DFT results

* BeZnTe$_{2}$ (space group #6), ordering with Pm symmetry, 50% of pairs unlike: DFT-r2SCAN configurational energy (Pna21 ordering taken as zero) 11.36 meV/atom